First-principles data

Crystal & System & Method & Remark & Result \\
\hline
Si-H cleavage, SiH$_{2}$(GeH$_{3}$)-H cluster for SiGe, OH⁻ with N(CH$_{3}$)$_{4}$⁺, aqueous & extra explicit H2O: 3, etchant: 1 mol/L, preassociated, mechanism: associative & LC-ωPBE-D3(BJ)/SMD//B3LYP-D4 & this method missed its lab check & ΔG$_{RC}$ relative to isolated reactants (T = 25 °C) 23.5 kJ mol⁻¹; Gibbs free energy of the first transition state (Si-O bond formation) relative to the separated reactants at 25 °C 48.2 kJ mol⁻¹; Gibbs free energy of the first intermediate (adduct) relative to the separated reactants at 25 °C 34.5 kJ mol⁻¹; G$_{rel}$(TS2) at 25 °C (Si–H bond rupture, isolated reactants = 0) 76.9 kJ mol⁻¹; G(INT2) − G(separated reactants) at 25 °C (bond broken, new group on the center) 53.3 kJ mol⁻¹; Gibbs free energy of the product complex relative to the separated reactants at 25 °C -52.8 kJ mol⁻¹ \\
oxidation of the Si–H bond in the silicon cluster model SiH(SiH$_{3}$)$_{2}$–H by aqueous H$_{2}$O$_{2}$ & 1 M etchant, +2 explicit H2O, multi-step oxidation & ωB97M-V/SMD//B3LYP-D4 & this method missed its lab check & ΔG$_{RC}$ relative to isolated reactants (T = 25 °C) 29.2 kJ mol⁻¹; Gibbs free energy of the first transition state (Si-O bond formation) relative to the separated reactants at 25 °C 118.3 kJ mol⁻¹; Gibbs energy of the addition intermediate at 25 °C measured from the isolated reactants 112.5 kJ mol⁻¹; G(TS2) − G(separated reactants) at 25 °C (TS2: H–O formation, Si–H and O–O cleavage) 142.3 kJ mol⁻¹; Gibbs free energy of the product complex relative to the separated reactants at 25 °C -389.4 kJ mol⁻¹ \\
HF-induced splitting of SiF$_{3}$-NHBH$_{2}$ (SiBN model cluster) at its Si–N bond with H$_{3}$O⁺ as co-reactant under aqueous conditions & extra explicit H2O: 3, etchant: 1 mol/L, preassociated, mechanism: associative & DLPNO-CCSD(T)/CBS//B3LYP-D4 plus ωB97M-V/SMD solvation & this method missed its lab check & ΔG$_{RC}$ relative to isolated reactants (T = 25 °C) 29.5 kJ mol⁻¹; free energy of TS1 (Si–F formation with H transfer) relative to the isolated reactants at 25 °C 46.5 kJ mol⁻¹; Gibbs free energy of the first intermediate (adduct) relative to the separated reactants at 25 °C 36.8 kJ mol⁻¹; ΔG of TS2 vs. separated reactants (H transfer, 25 °C) 58.7 kJ mol⁻¹; Gibbs free energy of the second intermediate (adduct) relative to the separated reactants at 25 °C 10.0 kJ mol⁻¹; Gibbs free energy of the product complex relative to the separated reactants at 25 °C -22.2 kJ mol⁻¹ \\
W–O bond cleavage in WO$_{2}$(OH)-OWO$_{2}$OH (a cluster model of WO$_{3}$) by H$_{3}$PO$_{4}$ in aqueous solution & 2 additional explicit waters, etchant concentration 1 mol/L, via initial coordination of the entering group to the metal & PBE0-D3(BJ)/SMD//B3LYP-D4 & this method missed its lab check; includes the metal's uptake of water; the metal may hold too few waters; forms with a further bridge, which can be much lower, were left out & ΔG$_{RC}$ relative to isolated reactants (T = 25 °C) -26.2 kJ mol⁻¹; Gibbs free energy of the first transition state (W-O bond formation) relative to the separated reactants at 25 °C -22.2 kJ mol⁻¹; G(intermediate) − G(separated reactants) at 25 °C (bond intact, new non-aqua ligand on the metal) -27.4 kJ mol⁻¹; G$_{rel}$(TS2) at 25 °C (W–O bond rupture, isolated reactants = 0) -2.4 kJ mol⁻¹; Gibbs free energy of the product complex relative to the separated reactants at 25 °C -16.0 kJ mol⁻¹ \\
hydrolysis of the Si–N bond in the silicon nitride cluster model SiF$_{3}$-N(SiH$_{3}$)$_{2}$ by water in aqueous solution & microsolvated with 1 extra H2O, in neat H2O, associative (via adduct) & ωB97M-V/SMD//B3LYP-D4 & this method missed its lab check & ΔG$_{RC}$ relative to isolated reactants (T = 25 °C) 24.2 kJ mol⁻¹; Gibbs free energy of the first intermediate (adduct) relative to the separated reactants at 25 °C 19.4 kJ mol⁻¹; ΔG‡ of TS2 (2 H transfers) measured from the separated reactants at 25 °C 62.0 kJ mol⁻¹; Gibbs free energy of the second intermediate (adduct) relative to the separated reactants at 25 °C 1.6 kJ mol⁻¹; ΔG‡ for Si-N bond cleavage via TS3 measured from the separated reactants at 25 °C 8.8 kJ mol⁻¹; Gibbs free energy of the product complex relative to the separated reactants at 25 °C -12.8 kJ mol⁻¹ \\
HF-induced splitting of Ge(SiH$_{3}$)$_{2}$(OH)-SiH$_{3}$ (SiGe model cluster) at its Ge–Si bond with H$_{3}$O⁺ as co-reactant under aqueous conditions & 3 additional explicit water molecules, 1 M preassociated etchant, direct pathway without adduct formation & LC-ωPBE-D3(BJ)/SMD//B3LYP-D4 & this method missed its lab check & ΔG$_{RC}$ relative to isolated reactants (T = 25 °C) 8.1 kJ mol⁻¹; G$_{rel}$ of the TS (Ge–F formation + Ge–Si scission + 2 H transfers, 25 °C, zero at isolated reactants) 177.2 kJ mol⁻¹; Gibbs free energy of the product complex relative to the separated reactants at 25 °C -1.2 kJ mol⁻¹ \\
the aqueous cleavage of the Si-O bond of Si(CH3)(OH)2-OH (a cluster model of a low-k organosilicate) by OH⁻ & 3 further explicit waters, etchant at 1 mol/L, associative path & ωB97M-V/C-PCM//B3LYP-D4 & this method missed its lab check & ΔG$_{RC}$ relative to isolated reactants (T = 25 °C) -2.6 kJ mol⁻¹; Gibbs free energy of the first transition state (Si-O bond formation) relative to the separated reactants at 25 °C 47.5 kJ mol⁻¹; Gibbs energy of the addition intermediate at 25 °C measured from the isolated reactants 34.5 kJ mol⁻¹; G$_{rel}$(TS2) at 25 °C (Si–O bond rupture, isolated reactants = 0) 46.4 kJ mol⁻¹; Gibbs free energy of the product complex relative to the separated reactants at 25 °C -3.1 kJ mol⁻¹ \\
Si-C bond oxidation of the low-k SiCOH model cluster Si(OH)$_{2}$F-CH$_{3}$ by aqueous H$_{2}$O$_{2}$/F⁻ & 3 extra explicit H2O, preassociated etchant at 1 mol/L, multistep oxidation & r2SCAN-D4/SMD//B3LYP-D4 & this method missed its lab check & ΔG$_{RC}$ relative to isolated reactants (T = 25 °C) -4.1 kJ mol⁻¹; Gibbs free energy of the first transition state (Si-O bond formation and 2 H transfers) relative to the separated reactants at 25 °C 49.1 kJ mol⁻¹; Gibbs energy of the addition intermediate at 25 °C measured from the isolated reactants 45.6 kJ mol⁻¹; ΔG(TS2) relative to separated reactants at 25 °C, C–O forms, Si–C breaks, O–O breaks and H transfers 88.7 kJ mol⁻¹; Gibbs free energy of the product complex relative to the separated reactants at 25 °C -328.3 kJ mol⁻¹ \\
aqueous cleavage of the Si-O bond of Si(OH)F2-OH by two HF & extra explicit H2O: 3, etchant: 1 mol/L, preassociated, mechanism: associative & LC-ωPBE-D3(BJ)/SMD//B3LYP-D4 & this method missed its lab check & ΔG$_{RC}$ relative to isolated reactants (T = 25 °C) 18.7 kJ mol⁻¹; Gibbs free energy of the first transition state (Si-F bond formation and 2 H transfers) relative to the separated reactants at 25 °C 44.2 kJ mol⁻¹; Gibbs free energy of the first intermediate (adduct) relative to the separated reactants at 25 °C 12.7 kJ mol⁻¹; Gibbs free energy of the second intermediate (adduct) relative to the separated reactants at 25 °C 13.4 kJ mol⁻¹; ΔG‡ for Si-O bond cleavage via TS3 measured from the separated reactants at 25 °C 40.3 kJ mol⁻¹; Gibbs free energy of the product complex relative to the separated reactants at 25 °C -9.0 kJ mol⁻¹ \\
reaction of Sn(OH)$_{3}$-OGa(OH)$_{2}$(H$_{2}$O) with H$_{3}$PO$_{4}$ in water breaking the Sn-O bond (cluster model of an In, Ga, Zn or Sn oxide such as IGZO or ITO) & 3 additional explicit waters, etchant concentration 1 mol/L, via initial coordination of the entering group to the metal & ωB97M-V/SMD//B3LYP-D4 & this method missed its lab check; includes the metal's uptake of water; the metal may hold too few waters; forms with a further bridge, which can be much lower, were left out & ΔG$_{RC}$ relative to isolated reactants (T = 25 °C) -76.1 kJ mol⁻¹; Gibbs free energy of the first transition state (Sn-O bond formation) relative to the separated reactants at 25 °C -56.0 kJ mol⁻¹; G(intermediate) − G(separated reactants) at 25 °C (bond intact, new non-aqua ligand on the metal) -111.3 kJ mol⁻¹; free energy of the second transition state (Sn–O bond breaking and 2 hydrogen transfers) with respect to the isolated reactants at 25 °C -43.1 kJ mol⁻¹; Gibbs free energy of the product complex relative to the separated reactants at 25 °C -79.4 kJ mol⁻¹ \\
Si–Si bond cleavage in the SiGe cluster model Si(OH)$_{3}$-Si(GeH$_{3}$)$_{3}$ by F⁻ in aqueous solution & 3 additional explicit water molecules, 1 M etchant, associative mechanism & r2SCAN-D4/SMD//B3LYP-D4 & this method missed its lab check & ΔG$_{RC}$ relative to isolated reactants (T = 25 °C) 5.0 kJ mol⁻¹; Gibbs free energy of the first transition state (Si-F bond formation) relative to the separated reactants at 25 °C 38.7 kJ mol⁻¹; Gibbs free energy of the first intermediate (adduct) relative to the separated reactants at 25 °C 21.9 kJ mol⁻¹; Gibbs energy change from the separated reactants to transition state 2 (Si–Si bond scission) at 25 °C 31.3 kJ mol⁻¹; G(INT2) − G(separated reactants) at 25 °C (bond broken, new group on the center) -7.9 kJ mol⁻¹; relative Gibbs energy of the third transition state (hydrogen transfer, 25 °C, separated reactants = 0) -3.4 kJ mol⁻¹ \\
Si–N bond-breaking reaction between OH⁻ and a cluster mimicking silicon nitride (Si(NH$_{2}$)$_{3}$-NH$_{2}$) under aqueous conditions & no further explicit solvent waters, etchant at 1 M, associative pathway & PBE0-D3(BJ)/SMD//B3LYP-D4 & this method missed its lab check; with so few waters the separated reactants lie too high, so the etchant seems too reactive & ΔG$_{RC}$ relative to isolated reactants (T = 25 °C) 15.4 kJ mol⁻¹; Gibbs free energy of the first transition state (Si-O bond formation) relative to the separated reactants at 25 °C 59.9 kJ mol⁻¹; Gibbs energy of the addition intermediate at 25 °C measured from the isolated reactants 31.3 kJ mol⁻¹; G$_{rel}$ of transition state 2 (H transfer and Si–N bond rupture, 25 °C, zero at the isolated reactants) 79.4 kJ mol⁻¹; Gibbs free energy of the product complex relative to the separated reactants at 25 °C -43.7 kJ mol⁻¹ \\
aqueous Al-O scission with HF2⁻ as the etching species (AlCl2(H2O)-OAl(OH)2(H2O) cluster for Al2O3) & pathway with the entering group first bound to the metal, at 1 M etchant with 3 more explicit waters & ωB97M-V/SMD//B3LYP-D4 & this method missed its lab check; includes the metal's uptake of water; the metal may hold too few waters; forms with a further bridge, which can be much lower, were left out & ΔG$_{RC}$ relative to isolated reactants (T = 25 °C) -35.3 kJ mol⁻¹; free energy of TS1 (Al–F formation with H transfer) relative to the isolated reactants at 25 °C -12.0 kJ mol⁻¹; ΔG of the first intermediate (bond unbroken, new non-aqua ligand on the metal) vs. separated reactants at 25 °C -67.9 kJ mol⁻¹; relative Gibbs energy of TS2 (Al-F formation and H transfer, 25 °C, separated reactants = 0) -34.0 kJ mol⁻¹; Gibbs energy of the 2nd intermediate with respect to the infinitely separated reactants at 25 °C (bond retained, new group other than water coordinated to the metal) -86.9 kJ mol⁻¹; ΔG‡ for Al-O bond cleavage via TS3 measured from the separated reactants at 25 °C -50.0 kJ mol⁻¹ \\
water attack on cluster-modeled SiGe (SiH$_{2}$(GeH$_{3}$)-GeH$_{3}$) with Si-Ge bond rupture in aqueous solution & no additional explicit H2O molecules, 1 mol/L etchant, direct route without an adduct & ωB97M-V/C-PCM//B3LYP-D4 & this method missed its lab check & ΔG$_{RC}$ relative to isolated reactants (T = 25 °C) 19.2 kJ mol⁻¹; transition-state free energy relative to infinitely separated reactants at 25 °C (Si–O bond forms as Si–Ge bond breaks, with H transfer) 163.3 kJ mol⁻¹; Gibbs free energy of the product complex relative to the separated reactants at 25 °C -33.9 kJ mol⁻¹ \\
the aqueous oxidation of the Si-Si bond of SiHF2-SiH3 (a cluster model of silicon) by H2O2 with F⁻ & 3 further explicit waters, etchant at 1 mol/L, its parts already together, multistep oxidation & LC-ωPBE-D3(BJ)/SMD//B3LYP-D4 & this method missed its lab check & ΔG$_{RC}$ relative to isolated reactants (T = 25 °C) 18.3 kJ mol⁻¹; Gibbs free energy of the first intermediate (adduct) relative to the separated reactants at 25 °C 9.1 kJ mol⁻¹; ΔG‡ of TS2 (3 H transfers) measured from the separated reactants at 25 °C 30.3 kJ mol⁻¹; Gibbs free energy of the second intermediate (adduct) relative to the separated reactants at 25 °C 8.2 kJ mol⁻¹; Gibbs energy of the third transition state relative to the separated reactants (Si-O forms, Si-Si breaks, O-O breaks and 3 H transfers, 25 °C) 59.4 kJ/mol; Gibbs free energy of the product complex relative to the separated reactants at 25 °C -555.4 kJ mol⁻¹ \\
Si–C scission (cluster: Si(OH)$_{2}$F-CH$_{3}$, model for: low-k OSG, etchant: aq. NH$_{2}$O⁻) & 3 additional explicit water molecules, 1 M etchant, associative mechanism & r2SCAN-D4/SMD//B3LYP-D4 & this method missed its lab check & ΔG$_{RC}$ relative to isolated reactants (T = 25 °C) -32.1 kJ mol⁻¹; Gibbs free energy of the first transition state (Si-O bond formation) relative to the separated reactants at 25 °C 7.3 kJ mol⁻¹; Gibbs free energy of the first intermediate (adduct) relative to the separated reactants at 25 °C -10.8 kJ mol⁻¹; relative Gibbs energy of TS2 (Si-O formation and H transfer, 25 °C, separated reactants = 0) 64.9 kJ mol⁻¹; Gibbs free energy of the second intermediate (adduct) relative to the separated reactants at 25 °C 56.3 kJ mol⁻¹; relative free energy of the third TS with respect to the separated reactants, Si-C scission and H transfer at 25 °C 106.3 kJ mol⁻¹ \\
H$_{3}$O⁺-assisted Si–O bond cleavage by H$_{3}$PO$_{4}$ in the low-k organosilicate cluster model Si(CH$_{3}$)$_{2}$(OH)-OSiH$_{3}$ in aqueous solution & 3 additional explicit water molecules, 1 M preassociated etchant, direct pathway without adduct formation & PBE0-D3(BJ)/SMD//B3LYP-D4 & this method missed its lab check & ΔG$_{RC}$ relative to isolated reactants (T = 25 °C) 12.5 kJ mol⁻¹; free energy of activation (ΔG‡) measured from the separate reactants for replacing one Si-O bond by a new Si-O bond with 2 hydrogen transfers at 25 °C 85.2 kJ mol⁻¹; Gibbs free energy of the product complex relative to the separated reactants at 25 °C 20.4 kJ mol⁻¹ \\
aqueous reaction in which ClO⁻ oxidizes the silicon–silicon bond of SiH$_{2}$-Si on an edge of the hydrogen-capped ten-silicon cage representing the silicon (100) face & 1 M etchant, +3 explicit H2O, multi-step oxidation & ωB97M-V/C-PCM//B3LYP-D4 & this method missed its lab check & ΔG$_{RC}$ relative to isolated reactants (T = 25 °C) 35.4 kJ mol⁻¹; Gibbs free energy of the first transition state (Si-O bond formation) relative to the separated reactants at 25 °C 42.6 kJ mol⁻¹; Gibbs energy of the addition intermediate at 25 °C measured from the isolated reactants 34.0 kJ mol⁻¹; Gibbs energy of the second transition state relative to the separated reactants (Si-O forms, Si-Si breaks and O-Cl breaks, 25 °C) 58.3 kJ/mol; Gibbs free energy of the product complex relative to the separated reactants at 25 °C -425.6 kJ mol⁻¹ \\
the aqueous cleavage of the Si-Si bond of SiH(SiH3)2-SiH3 (a cluster model of silicon) by water & 2 further explicit waters, in pure water, direct path with no adduct & PBE0-D3(BJ)/SMD//B3LYP-D4 & this method missed its lab check & ΔG$_{RC}$ relative to isolated reactants (T = 25 °C) 23.0 kJ mol⁻¹; free-energy level of the transition state relative to the separated reactants, Si-O bond making with Si-Si scission and H transfer, 25 °C 147.9 kJ mol⁻¹; Gibbs free energy of the product complex relative to the separated reactants at 25 °C -12.2 kJ mol⁻¹ \\
oxidative attack of aqueous H$_{2}$O$_{2}$, together with HF, on the Ge–Si bond of the SiGe model cluster GeH(OH)$_{2}$-SiH$_{3}$ & 3 extra explicit H2O, preassociated etchant at 1 mol/L, multistep oxidation & ωB97M-V/C-PCM//B3LYP-D4 & this method missed its lab check & ΔG$_{RC}$ relative to isolated reactants (T = 25 °C) 10.2 kJ mol⁻¹; Gibbs energy of the first transition state relative to the separated reactants (Si-F forms, Ge-Si breaks and 4 H transfers, 25 °C) 47.0 kJ/mol; Gibbs energy of the first intermediate relative to the separated reactants (with the bond broken and nothing in its place, 25 °C) -1.9 kJ/mol; Gibbs free energy of the second intermediate (bond cleaved, nothing in its place) relative to the separated reactants at 25 °C -11.6 kJ mol⁻¹; Gibbs free energy of TS3 (2 H transfers) relative to the separated reactants at 25 °C 4.3 kJ mol⁻¹; Gibbs free energy of INT3 relative to separated reactants (bond broken, nothing in its place, 25 °C) -1.8 kJ mol⁻¹ \\
the aqueous cleavage of the Si-Ge bond of Si(GeH3)(SiH3)(OH)-GeH3 (a cluster model of SiGe) by HF2⁻ & 3 further explicit waters, etchant at 1 mol/L, associative path & r2SCAN-D4/SMD//B3LYP-D4 & this method missed its lab check & ΔG$_{RC}$ relative to isolated reactants (T = 25 °C) 12.7 kJ mol⁻¹; Gibbs free energy of the first transition state (Si-F bond formation and 2 H transfers) relative to the separated reactants at 25 °C 48.3 kJ mol⁻¹; Gibbs free energy of the first intermediate (adduct) relative to the separated reactants at 25 °C 31.6 kJ mol⁻¹; G(INT2) − G(separated reactants) at 25 °C (bond broken, new group on the center) 43.5 kJ mol⁻¹; Gibbs free energy of the product complex relative to the separated reactants at 25 °C -67.8 kJ mol⁻¹ \\
H$_{3}$PO$_{4}$-induced splitting of Si(CH$_{3}$)(OH)$_{2}$-NHSiH$_{3}$ (SiCN model cluster) at its Si–N bond with H$_{3}$O⁺ as co-reactant under aqueous conditions & extra explicit H2O: 3, etchant: 1 mol/L, preassociated, mechanism: associative & ωB97M-V/SMD//B3LYP-D4 & this method missed its lab check & ΔG$_{RC}$ relative to isolated reactants (T = 25 °C) 7.7 kJ mol⁻¹; Gibbs free energy of the first transition state (Si-O bond formation) relative to the separated reactants at 25 °C 42.2 kJ mol⁻¹; Gibbs energy of the addition intermediate at 25 °C measured from the isolated reactants 12.6 kJ mol⁻¹; Gibbs free energy of the product complex relative to the separated reactants at 25 °C -51.6 kJ mol⁻¹ \\
the aqueous cleavage of the Si-O bond of SiH2(SiH3)-OH (a cluster model of silicon) by OH⁻ & 3 further explicit waters, etchant at 1 mol/L, associative path & ωB97M-V/C-PCM//B3LYP-D4 & this method missed its lab check & ΔG$_{RC}$ relative to isolated reactants (T = 25 °C) -14.5 kJ mol⁻¹; Gibbs free energy of the first transition state (Si-O bond formation) relative to the separated reactants at 25 °C 33.5 kJ mol⁻¹; Gibbs energy of the addition intermediate at 25 °C measured from the isolated reactants 7.1 kJ mol⁻¹; G$_{rel}$(TS2) at 25 °C (Si–O bond rupture, isolated reactants = 0) 31.0 kJ mol⁻¹; Gibbs free energy of the product complex relative to the separated reactants at 25 °C -17.3 kJ mol⁻¹ \\
aqueous F⁻ etching of the Si-N bond in the SiF$_{2}$-NH segment of the cyclic silicon nitride model cluster SiF$_{2}$NH(SiH$_{2}$NH) & 3 additional explicit water molecules, 1 M etchant, associative mechanism & r2SCAN-D4/SMD//B3LYP-D4 & this method missed its lab check & ΔG$_{RC}$ relative to isolated reactants (T = 25 °C) 25.5 kJ mol⁻¹; Gibbs free energy of the first transition state (Si-F bond formation) relative to the separated reactants at 25 °C 27.3 kJ mol⁻¹; Gibbs free energy of the first intermediate (adduct) relative to the separated reactants at 25 °C -20.2 kJ mol⁻¹; ΔG of TS2 vs. separated reactants (H transfer, 25 °C) -7.5 kJ mol⁻¹; Gibbs free energy of the second intermediate (adduct) relative to the separated reactants at 25 °C -14.7 kJ mol⁻¹; relative Gibbs energy of intermediate 3 (adduct, 25 °C, separated reactants = 0) -15.1 kJ mol⁻¹ \\
Ge–Si bond cleavage in Ge(SiH$_{3}$)(OH)F-SiH$_{3}$ (a cluster model of SiGe) by HF$_{2}$⁻ in aqueous solution & 3 additional explicit water molecules, 1 M etchant, associative mechanism & ωB97M-V/SMD//B3LYP-D4 & this method missed its lab check & ΔG$_{RC}$ relative to isolated reactants (T = 25 °C) 17.9 kJ mol⁻¹; Gibbs free energy of the first intermediate (adduct) relative to the separated reactants at 25 °C 12.6 kJ mol⁻¹; G$_{rel}$(TS2) at 25 °C (Ge–Si bond rupture, isolated reactants = 0) 134.1 kJ mol⁻¹; G(INT2) − G(separated reactants) at 25 °C (bond broken, new group on the center) 127.1 kJ mol⁻¹; Gibbs free energy of TS3 (2 H transfers) relative to the separated reactants at 25 °C 143.4 kJ mol⁻¹; Gibbs free energy of the product complex relative to the separated reactants at 25 °C -35.7 kJ mol⁻¹ \\
breaking of the Si–N bond by two molecules of aqueous HF in a Si(NH$_{2}$)$_{2}$(OH)-NH$_{2}$ cluster representing silicon nitride & extra explicit H2O: 3, etchant: 1 mol/L, preassociated, mechanism: associative & ωB97M-V/SMD//B3LYP-D4 & this method missed its lab check & ΔG$_{RC}$ relative to isolated reactants (T = 25 °C) -12.6 kJ mol⁻¹; Gibbs free energy of the first transition state (Si-F bond formation) relative to the separated reactants at 25 °C -0.6 kJ mol⁻¹; Gibbs free energy of the first intermediate (adduct) relative to the separated reactants at 25 °C -53.9 kJ mol⁻¹; ΔG of TS2 vs. separated reactants (H transfer, 25 °C) -47.6 kJ mol⁻¹; Gibbs free energy of the second intermediate (adduct) relative to the separated reactants at 25 °C -98.5 kJ mol⁻¹; ΔG‡ for Si-N bond cleavage via TS3 measured from the separated reactants at 25 °C -50.9 kJ mol⁻¹ \\
Ti–O bond cleavage in Ti(OH)$_{2}$F-OTi(OH)$_{3}$ (a cluster model of TiO$_{2}$) by HCl in aqueous solution & 3 extra explicit H2O, [preassociated etchant] = 1 M, via initial coordination of the entering group to the metal & PBE0-D3(BJ)/SMD//B3LYP-D4 & this method missed its lab check; includes the metal's uptake of water; the metal may hold too few waters; forms with a further bridge, which can be much lower, were left out & ΔG$_{RC}$ relative to isolated reactants (T = 25 °C) -23.3 kJ mol⁻¹; Gibbs free energy of the first transition state (Ti-Cl bond formation) relative to the separated reactants at 25 °C 23.4 kJ mol⁻¹; G(intermediate) − G(separated reactants) at 25 °C (bond intact, new non-aqua ligand on the metal) -5.7 kJ mol⁻¹; G$_{rel}$(TS2) at 25 °C (Ti–O bond rupture, isolated reactants = 0) 13.8 kJ mol⁻¹; Gibbs free energy of the product complex relative to the separated reactants at 25 °C 3.0 kJ mol⁻¹ \\
reaction of HF(aq) with the low-k SiOCH model cluster Si(CH$_{3}$)(OH)$_{2}$-OSiH$_{3}$ that cleaves the Si–O bond & 2 additional explicit water molecules, 1 M etchant, associative mechanism & r2SCAN-D4/SMD//B3LYP-D4 & this method missed its lab check & ΔG$_{RC}$ relative to isolated reactants (T = 25 °C) 13.1 kJ mol⁻¹; Gibbs free energy of the first transition state (Si-F bond formation and 2 H transfers) relative to the separated reactants at 25 °C 56.8 kJ mol⁻¹; Gibbs free energy of the first intermediate (adduct) relative to the separated reactants at 25 °C 54.8 kJ mol⁻¹; ΔG‡ of TS2 (2 H transfers) measured from the separated reactants at 25 °C 54.0 kJ mol⁻¹; Gibbs free energy of the second intermediate (adduct) relative to the separated reactants at 25 °C 42.0 kJ mol⁻¹; Gibbs free energy of the product complex relative to the separated reactants at 25 °C 5.0 kJ mol⁻¹ \\
aqueous Ge–Ge hydrolysis of the germanium model cluster Ge(GeH$_{3}$)(OH)F–GeH$_{3}$ & extra explicit H2O: 3, medium: pure water, mechanism: associative & r2SCAN-D4/SMD//B3LYP-D4 & this method missed its lab check & ΔG$_{RC}$ relative to isolated reactants (T = 25 °C) 10.8 kJ mol⁻¹; Gibbs free energy of the first intermediate (adduct) relative to the separated reactants at 25 °C 56.9 kJ mol⁻¹; Gibbs energy change from the separated reactants to transition state 2 (Ge–Ge bond scission) at 25 °C 127.0 kJ mol⁻¹; G(INT2) − G(separated reactants) at 25 °C (bond broken, new group on the center) 121.0 kJ mol⁻¹; Gibbs free energy of the product complex relative to the separated reactants at 25 °C 9.2 kJ mol⁻¹ \\
the aqueous cleavage of the Si-Cl bond of Si(SiH3)3-Cl (a cluster model of silicon after a halogen's etch) by water & 1 further explicit water, in pure water, direct path with no adduct & PBE0-D3(BJ)/SMD//B3LYP-D4 & this method missed its lab check & ΔG$_{RC}$ relative to isolated reactants (T = 25 °C) 24.4 kJ mol⁻¹; Gibbs free energy of the product complex relative to the separated reactants at 25 °C 32.1 kJ mol⁻¹ \\
the aqueous oxidation of the Si-Si bond of Si(OH)F-Si on an edge of a ten-atom cage cut from silicon and capped with H, as on a (100) face (a cluster model of silicon) by ClO⁻ & 3 further explicit waters, etchant at 1 mol/L, multistep oxidation & r2SCAN-D4/SMD//B3LYP-D4 & this method missed its lab check & ΔG$_{RC}$ relative to isolated reactants (T = 25 °C) 2.9 kJ mol⁻¹; Gibbs energy of the addition intermediate at 25 °C measured from the isolated reactants -3.1 kJ mol⁻¹; Gibbs energy of the second transition state relative to the separated reactants (Si-O forms, Si-Si breaks and O-Cl breaks, 25 °C) -6.6 kJ/mol; Gibbs free energy of the product complex relative to the separated reactants at 25 °C -473.0 kJ mol⁻¹ \\
edge-site SiH$_{2}$-Si bond of a Si10 cluster model of H-terminated Si(100), oxidized in water by a H$_{2}$O$_{2}$ + NH$_{3}$ mixture & 3 extra explicit H2O, preassociated etchant at 1 mol/L, multistep oxidation & ωB97M-V/SMD//B3LYP-D4 & this method missed its lab check & ΔG$_{RC}$ relative to isolated reactants (T = 25 °C) 25.3 kJ mol⁻¹; Gibbs free energy of the first transition state (Si-O bond formation) relative to the separated reactants at 25 °C 58.6 kJ mol⁻¹; Gibbs energy of the addition intermediate at 25 °C measured from the isolated reactants 45.9 kJ mol⁻¹; second transition-state free energy at 25 °C for silicon–oxygen bond formation with hydrogen transfer and cleavage of the Si–Si and O–O bonds, referenced to infinitely separated reactants 82.9 kJ mol⁻¹; Gibbs free energy of the product complex relative to the separated reactants at 25 °C -430.3 kJ mol⁻¹ \\